Calculations on BaTiSi3O9 (P-6c2) with GW (G0W0 from r²SCAN) yield a calculated band gap E_g of 6.16 eV.
With r²SCAN, we obtain for Cu2P3O9 (Cmcm) a magnetic polarization J of 0.067 T and a spin polarization ratio at the Fermi level of -100 %.
Calculations on tetragonal La2Ni4Ga3Ge (#115) with r²SCAN yield a width of the hyperbolic frequency range of 0.00 eV and an average imaginary part of the interband relative permittivity (800–2500 nm) of 42.
Calculations on tetragonal Ba2RhPd3Sb4 (#115) with r²SCAN yield an average QTAIM atomic volume of Ba of 25.8 Å^3, an average QTAIM atomic volume of Rh of 22.2 Å^3, an average QTAIM atomic volume of Pd of 22.2 Å^3 and an average QTAIM atomic volume of Sb of 25.7 Å^3.
Calculations on LaYGaSn (Amm2) with r²SCAN yield a stiffness matrix element C44 of 34.7 GPa, a stiffness matrix element C55 of 31.5 GPa and a stiffness matrix element C66 of 65.9 GPa.
Calculations on orthorhombic K3TaS4 (#62) with HSE06 yield a calculated smallest direct gap of 3.73 eV, a calculated band gap with SOC of 3.71 eV and a calculated minimum direct band gap with spin-orbit coupling of 3.71 eV.
Calculations on orthorhombic NaCuCl2 (#62) with r²SCAN yield an energy above the hull (EAH) of 51 meV atom⁻¹, an E_coh per atom of 3.19 eV atom⁻¹ and a theoretical density of 2.87 g/cm3.
With r²SCAN, we obtain for tetragonal LaRhGeN (#129) a real relative permittivity (n² − k²) at 633 nm of 6.7 and an absorptive part ε_2 of the complex permittivity for 633 nm light of 5.1.
Calculations on SrHg3 (P63/mmc) with r²SCAN yield a modulus of rigidity of 8.9 GPa, an elastic modulus (E) of 24.8 GPa, a transverse contraction ratio of 0.39, a theoretical density of 10.5 g/cm3, a B of 36.3 GPa and an A^U of 0.72.
With r²SCAN, we obtain for triclinic Ba2InSn8 (#2) a principal component of the electric field gradient at the barium site of 4.19 ×10²¹ V/m², a η of the EFG at Ba of 0.74, an absolute value of eQV_zz/h at the barium nucleus of 23.9 MHz, a highest Ba NQR frequency of 13.0 MHz, a principal component of the electric field gradient at the indium site of -16.5 ×10²¹ V/m² and a η of the EFG at In of 0.41.
Calculations on Ni3MoO4(TeO3)2 (P212121) with r²SCAN+U yield an average Ni Bader charge of 1.39 e, an average Mo Bader charge of 2.76 e, an average Te Bader charge of 2.36 e and an average O Bader charge of -1.17 e.
With r²SCAN, we obtain for tetragonal SrCaMgZn (#99) a density of states at the Fermi energy of 0.76 per eV per atom.
With r²SCAN, we obtain for trigonal CaAcReO6 (#149) a nearest-neighbour Re–O distance of 1.88 Å, a nearest-neighbour Ca–O distance of 2.28 Å and a nearest-neighbour Ac–O distance of 2.53 Å.
Calculations on triclinic C16H8N2 (#2) with r²SCAN+rVV10 yield a C 2p electron count per atom (filled states) of 2.7, a VBM-referenced center of mass of the occupied C 2p partial DOS of -5.15 eV, a H 1s electron count per atom (filled states) of 0.7, a VBM-referenced center of mass of the occupied H 1s partial DOS of -5.98 eV, a N 2p electron count per atom (filled states) of 3.5 and a VBM-referenced center of mass of the occupied N 2p partial DOS of -3.77 eV.
With r²SCAN+rVV10, we obtain for monoclinic CsBiCuCl5 (#15) a VBM-referenced center of mass of the occupied Cu 3d partial DOS of -0.53 eV, a Cl 3p electron count per atom (filled states) of 5.5 and a VBM-referenced center of mass of the occupied Cl 3p partial DOS of -3.64 eV.
With r²SCAN+U+rVV10, we obtain for trigonal NaCuNpBr6 (#163) a valence band edge splitting ΔE_v between spin channels of 0.10 eV and a spin splitting between the conduction band edges of 0.64 eV.
Calculations on monoclinic CsRb2K2ReO6 (#12) with r²SCAN yield an absolute value of eQV_zz/h at the rubidium nucleus of 36.7 MHz, a highest Rb NQR frequency of 18.5 MHz, a principal component of the electric field gradient at the potassium site of 4.16 ×10²¹ V/m², a η of the EFG at K of 0.17, an absolute value of eQV_zz/h at the potassium nucleus of 6.07 MHz and a highest K NQR frequency of 3.05 MHz.
With HSE06, we obtain for KCuPaS3 (Cmcm) a calculated smallest direct gap of 2.11 eV.
With HSE06, we obtain for triclinic C4N5S3 (#2) a calculated band gap E_g of 1.18 eV.
Calculations on monoclinic TaPtTe2 (#14) with r²SCAN+rVV10 yield a Te 5p electron count per atom (filled states) of 4.2 and a tellurium 5p band centre (filled states only, Fermi level at zero) of -3.87 eV.
Calculations on Ba6AsSe2Br3 (C2/m) with r²SCAN+rVV10 yield a principal component of the electric field gradient at the arsenic site of 2.07 ×10²¹ V/m², a η of the EFG at As of 0.06, an absolute value of eQV_zz/h at the arsenic nucleus of 15.6 MHz, a highest As NQR frequency of 7.78 MHz, a principal component of the electric field gradient at the selenium site of 2.20 ×10²¹ V/m² and a η of the EFG at Se of 0.01.
Calculations on monoclinic MgCo3P2 (#12) with r²SCAN yield a Co 3d electron count per atom (filled states) of 8.0, a cobalt 3d band centre (filled states only, Fermi level at zero) of -2.00 eV, a P 3p electron count per atom (filled states) of 3.9 and a phosphorus 3p band centre (filled states only, Fermi level at zero) of -5.21 eV.
Calculations on monoclinic Hf2ZnP (#11) with r²SCAN yield a density of states at the Fermi energy of 0.45 per eV per atom.
With r²SCAN, we obtain for orthorhombic LaIr2Zn5 (#71) a La 5d electron count per atom (filled states) of 2.5, a lanthanum 5d band centre (filled states only, Fermi level at zero) of -2.57 eV, a La 4f electron count per atom (filled states) of 0.2, a lanthanum 4f band centre (filled states only, Fermi level at zero) of -1.81 eV, an Ir 5d electron count per atom (filled states) of 8.5 and an iridium 5d band centre (filled states only, Fermi level at zero) of -2.58 eV.